| crystal | symmetry | system | method | remark | result |
|---|---|---|---|---|---|
| amorphous ternary oxide containing indium and gallium in a mole ratio of 1 to 5 | - | O atom (neighbours Ga at 1.83 Å (which has 4 O), Ga at 1.89 Å (4 O), Ga at 2.14 Å (5 O); 1.45 Å from the defect) at an O vacancy (charge +2; the missing O was bonded to 1 In and 2 Ga; nearest metals Ga at 1.7 Å, Ga at 2.3 Å, In at 2.5 Å, Ga at 3.0 Å and Ga at 3.2 Å) | HSE06 ΔSCF on r²SCAN geometries | not checked against measurements; a learned potential made the glass; without the cell's charged background, about 0.2 eV higher per unit of positive charge | ΔBE(O 1s) relative to the O mean in the defect-free film 0.02 eV |
| amorphous In-Ga oxide (In:Ga = 2:1) | - | O atom (bonded to 2 In and 2 Ga; 3.32 Å from the defect) at an O vacancy (charge +2; the missing O was bonded to 2 In and 2 Ga; nearest metals In at 1.8 Å, Ga at 2.1 Å, In at 2.2 Å, Ga at 2.6 Å and Ga at 3.4 Å) | r2SCAN meta-GGA | not checked against measurements; a learned potential made the glass; includes a lasting rearrangement of the glass; without the cell's charged background, about 0.2 eV higher per unit of positive charge; with the core hole its sign may differ | ΔE_B(O 1s, initial state) with respect to the pristine-film O average 0.95 eV; initial-state chemical shift of the O 1s XPS binding energy from the same atom's defect-free value 0.17 eV |
| amorphous indium gallium zinc oxide with an atomic ratio of In:Ga:Zn = 2:1:3 | - | In atom (bonded to 5 O at 2.02 to 2.31 Å), no defects, quench #7 | HSE06 on r²SCAN geometries | such values missed their lab check, which had only other elements; a learned potential made the glass | ¹¹⁵In quadrupolar coupling constant C_Q -323 MHz |
| amorphous InGaZnO4 with 6.9 OH per nm² | - | loss peak (mostly the O-H stretch of OH bonded to Ga and In) in the infrared difference spectrum (after less before, reacting groups only, field normal to the surface, 20 cm-1 line width) of the step O-H* + Si(OEt)4 → O-Si(OEt)3* + EtOH, 1.2 nm² cell | r²SCAN+rVV10 | such values missed their lab check in r2SCAN+rVV10; one small patch, and a learned potential made the glass; the product may have lower forms | harmonic vibrational wavenumber ν̃ 3772 cm-1 |
| fluorinated anatase TiO2(101), with 5.2 terminal F and 5.2 bridging F per nm², after adsorbing 3.4 HF per nm² | - | removal of one surface atom as H2O(g), 1.16 nm² cell | RPBE//r²SCAN+rVV10 | not checked against measurements; a rebuilt layer, which a real surface needn't reach; an upper bound | minimum removal energy over the sites sampled, any ligands coming from the surface 0.45 eV |
| zinc-blende InP | F-43m | N on P's site next to O on P's site, charge -1, C1 but nearly Cs symmetry, atom: the defect's O, with 3 In as neighbours | r2SCAN meta-GGA | - | single-atom spring constant k_max along the stiffest direction with all other atoms clamped 10.6 eV/Å²; on-site force constant along the intermediate principal axis (all other atoms fixed) 7.96 eV/Å²; on-site IFC (softest axis, other atoms fixed) 1.27 eV/Å² |
| amorphous ternary oxide containing indium and zinc in a mole ratio of 2 to 1 | - | O atom (bonded to 3 In; 2.83 Å from the defect) at an O vacancy holding two H (charge +2; as one H on metal and a hydroxyl; the missing O was bonded to 3 In and 1 Zn; nearest metals In at 2.1 Å, In at 2.1 Å, In at 2.6 Å, Zn at 2.9 Å and In at 3.2 Å) | r2SCAN meta-GGA | such values missed their lab check; a learned potential made the glass | ¹⁷O quadrupole coupling constant (C_Q) 5.27 MHz; quadrupolar asymmetry parameter η_Q 0.71 |
| α-Al2O3 | #167 | complex formed by Hf on the Al site and Hf on the Al site (HfAl–HfAl), charge +1, spin 1/2, about D3 symmetry, nucleus: O with 4 Al at 1.87 to 1.98 Å, 3.59 Å from the atom with the most spin, mean of 3 alike | PBEsol on HSE06 geometries | - | isotropic part of the ¹⁷O hyperfine tensor -1.73 MHz; A_dip(¹⁷O) (A∥ = A_iso + 2A_dip) -0.21 MHz; ¹⁷O quadrupole coupling constant 2.19 MHz; Voronoi spin population of the atom 0.000 electrons |
| gaseous Rh(Me-amd) | - | name: (N,N'-dimethylacetamidinato)rhodium | binary-encounter-Bethe (BEB) theory on G0W0 levels//ωB97X-D3(BJ) | not checked against measurements; a ground state's spin is unsure | k_iz (Maxwellian, T_e = 2 eV) 2.9e-15 m³/s; k_iz (Maxwellian, T_e = 3 eV) 1.3e-14 m³/s; k_iz (Maxwellian, T_e = 5 eV) 5.7e-14 m³/s; k_iz (Maxwellian, T_e = 10 eV) 2.2e-13 m³/s |
| excess fluorine atom in a-Ta4N | - | mean across models, saddle point controlling the easiest unbounded migration path | r2SCAN meta-GGA | a learned potential made the glass | F–host nearest-neighbor distance 2.08 Å; F coordination number 3.7 |
| TS of the ligand exchange RhCl(PF3)2(g) + SiH(CH3)3(g) → RhH(PF3)2(g) + SiCl(CH3)3(g) | - | singlet pathway, elementary step 2 of 2 | ωB97X-D3(BJ) | - | magnitude of ν_imag 103 cm-1; rhodium–silicon interatomic distance for the additional bond joining the reactants 2.69 Å; Mayer bond order for the additional inter-reactant Rh-Si bond 0.36; phosphorus–hydrogen interatomic distance for the additional bond joining the reactants 2.31 Å; Mayer bond order for the additional inter-reactant P-H bond 0.14; Hirshfeld partial charge summed over the first reactant's atoms -0.04 e |
| IrSi | #62 | Br_{i} migration, ground state Br on an Si site with that Si atom ejected, highest saddle for diffusion in the (001) plane, Br coordinated by 3 Ir and 3 Si, host Si relaxed off lattice sites | r2SCAN meta-GGA | - | energy ħω of the lower of the two Br modes transverse to the diffusion path (frozen lattice) 25 meV; upper local-mode energy ħω_⊥ of bromine transverse to the path (frozen host) 41 meV |